## Al2 Cu1 Zr1 (P4/mmm, tetragonal), neutral C interstitial defect, supercell of 32 atoms
DFT-r2SCAN results
maximum atomic displacement in the host lattice: 0.108 Å

## F3 In2 (C2/m, monoclinic), (010) slab, 4.3 Å thick film
DFT-r2SCAN results
ionisation energy: 5.85 eV

## Cd6SSeTe4 (Cm)
DFT-PBEsol results
lattice constant a: 23.16 Å
lattice parameter b: 4.463 Å
cell length c: 7.284 Å

## zircon-type BiVO₄, Ru replacing Bi, on 1 of 6 sublattice sites
TASK results
total spin moment per cell: 5 Bohr magnetons
maximum local spin moment: 3.979 Bohr magnetons

## Co1 Mn2 Sb1 (F4̄3m, cubic), neutral Co antisite on the Mn site (next to 4 Mn and 4 Sb), supercell of 32 atoms
DFT-PBEsol results
mean density of states in a window of roughly ±0.4 eV centred on EF: 0.755 states/eV per atom
spin polarisation near the Fermi level: 67.09 %
maximum local spin moment: 3.075 Bohr magnetons

## S1 Zr1 (P4/nmm, tetragonal), Li replacing Zr, 25% Li-doped
HSE12s results
mean density of states in a window of roughly ±0.4 eV centred on EF: 0.304 states/eV per atom

## Ga2 Hf1 Pd3 (P3̄m1, trigonal), Cd replacing Pd (next to 7 Ga, 1 Hf and 6 Pd), on 1 of 18 sublattice sites
TM results
remark: doubtful: it includes the strain energy of another functional's geometry
substitutional energy: 1.60 eV

## Ga4 Ir3 Pt1 Sr2 (P4̄m2, tetragonal), Si replacing Ga (site 1 of 3), on 1 of 16 sublattice sites
optB88-vdW results
mean density of states in a window of roughly ±0.4 eV centred on EF: 0.389 states/eV per atom

## Ag1 Cu2 (I4/mmm, tetragonal), (101) slab, 10.6 Å thick film
r²SCAN+SOC results
E_vac − EF: 4.39 eV

## Fe3 Mn1 Ni3 Pt1 (P4mm, tetragonal)
DFT-PBEsol results
volume per atom: 11.7 A^3/atom

## Ge1 Mn1 Pt1 (P6̄m2, hexagonal)
MACE-MPA-0 (machine-learned potential) results
frequency of the lowest Γ-point optical mode (negative values denote imaginary frequencies): 70.24 1/cm

## Sr3SeTe2 (Immm), (001) surface, 20.6 Å film
DFT-HSE06 results
computed band gap: 2.12 eV

## MgHf2Ni4Al (P-3m1), (11-20) surface, 10.3 Å film
DFT-HSE06 results
remark: doubtful: it includes the strain energy of another functional's geometry
surface energy σ: 1.90 J/m^2

## Mg1 Ni2 Sc3 (P4/mmm, tetragonal), (110) slab, 4.4 Å thick film
DFT-PBEsol results
mean density of states in a window of roughly ±0.2 eV centred on EF: 0.909 states/eV per atom

## SrPtIn (P-62m), (10-10) surface, 19.7 Å film
DFT-HSE06 results
remark: doubtful: it includes the strain energy of another functional's geometry
surface energy σ: 0.77 J/m^2

## Ru1 Ta1 Ti4 (C2/m, monoclinic), Zr replacing Ti (next to 1 Ru), on 1 of 24 sublattice sites
r²SCAN+D3(BJ)+SOC results
mean density of states in a window of roughly ±0.4 eV centred on EF: 1.074 states/eV per atom

## B8 Cr3 Mn2 W1 (C2, monoclinic)
PET-OMat-S (machine-learned potential) results
bulk modulus B: 267 GPa

## Mo1 O12 Re3 (Pmmm, orthorhombic), vanadium replacing Re (site 1 of 2), on 1 of 6 sublattice sites
DFT-PBEsol results
remark: doubtful
substitutional energy: -1.66 eV

## Nb1 Se1 Si1 (P4/nmm, tetragonal), neutral Se vacancy, supercell of 48 atoms
r²SCAN+D3(BJ) results
average displacement of first-nearest-neighbor atoms away from the defect site: 0.035 Å
maximum atomic displacement in the host lattice: 0.084 Å

## rhombohedral BaTiO₃ (R3m, rhombohedral)
MS2 results
computed widest DOS gap near the Fermi level EF: 2.961 eV
computed HOMO-LUMO gap: 2.961 eV
measured: BaTiO3 (perovskite, P4mm): band gap = 3.3 eV (approximate)

## Al3 Co2 Ni1 (P4/mmm, tetragonal)
MACE-MPA-0 (machine-learned potential) results
volume per atom: 11.7 A^3/atom

## C1 Nb2 (P3̄m1, trigonal), Zr replacing Nb, on 1 of 18 sublattice sites
DFT (LDA) results
mean density of states in a window of roughly ±0.4 eV centred on EF: 0.556 states/eV per atom

## Li4SrAs2 (R-3m), (11-20) surface, 8.7 Å film
DFT-HSE06 results
computed band gap: 1.70 eV

## LaAg8Te6 (R-3), Sb substituting for Ag (7-fold site), 1 in 16
r²SCAN+rVV10 results
substitutional energy: 0.42 eV

## Cd1 Pb1 Sn2 Te4 (C2/m, monoclinic), (010) slab, 8.8 Å thick film
DFT-r2SCAN results
average nearest-neighbor distance: 2.934 Å
geometric slab thickness excluding atomic radii: 7.471 Å
shortest interatomic distance d_min: 2.852 Å

## In2PAs (P4/mmm), (110) surface, 5.6 Å film
PET-OMAD-S (machine-learned potential) results
surface energy σ: 0.35 J/m^2

## Hf2 S1 (P6₃/mmc, hexagonal), (112̄0) slab, 5.0 Å thick film
DFT-r2SCAN results
E_vac − EF: 3.52 eV

## Ca3 In1 O1 (P6₃/mmc, hexagonal), (112̄0) slab, 13.7 Å thick film
DFT-HSE06 results
remark: doubtful: it includes the strain energy of another functional's geometry
surface energy σ: 0.87 J/m^2

## Al2 Co1 Ni2, (101̄1)-oriented film, around 9 Å in thickness, indices relative to the ordered structure's axes, outermost Al exchanged for Cu
DFT-HSE06 results
mean density of states in a window of roughly ±0.2 eV centred on EF: 0.301 states/eV per atom
spin polarisation near the Fermi level: -17.46 %
maximum local spin moment: 1.846 Bohr magnetons

## Ag1 C1 Ru1 Sc2 (P4/mmm, tetragonal)
r²SCAN+rVV10 results
mean density of states in a window of roughly ±0.4 eV centred on EF: 0.498 states/eV per atom

## Ca1 Hf1 Ir1 (P4/nmm, tetragonal), (100) slab, 11.2 Å thick film
r²SCAN+SOC results
remark: doubtful: it includes the strain energy of another functional's geometry
surface energy σ: 1.33 J/m^2

## Co3 Ni4 V1 (I4/mmm, tetragonal), (100) slab, 3.4 Å thick film
DFT-r2SCAN results
remark: doubtful
E_vac − EF: 4.58 eV